Computed values

crystal	symmetry	case	method	magnetization M [μ_B/atom]
Magnéli phase V9O17	-	-	LAK	0.42
orthorhombic Ti-W-Mo-Co compound TiWMoCo	Imm2	with the lattice vectors of TiNbMoCo	GGA-PBEsol	0.25
cubic V2Si2O7	Fd-3m	-	GGA-PBEsol	0.36
orthorhombic Mn-Fe-In-Ga compound Mn4Fe2InGa	Pmmm	-	vdW-DF-cx	1.54
Ba2CoOsO6	P4/mmm	P4/mmm order with 67% unlike pairs	r²SCAN	0.57
monoclinic Hf3VO8 (hafnium vanadium oxide)	Pm	-	HSE	0.08
Ta2MnPt9	P4/mmm	on the lattice of Zr2MnPt9	HSE	0.42
cubic Mn-Au-Sn compound MnAu2Sn	Fm-3m	-	DFT-LDA	1.01
triclinic Co-Ni-Pt compound CoNiPt2	P-1	-	HSEsol	0.95
Ruddlesden–Popper Sr3V2O7	-	-	SOGGA11	0.01
Cr5Ge3C	P63/mcm	-3.6% uniaxial strain along [0001]	GGA-PBEsol	0.06
cubic Fe-Mn-Pt compound Fe2MnPt	Fm-3m	-	HSE	2.80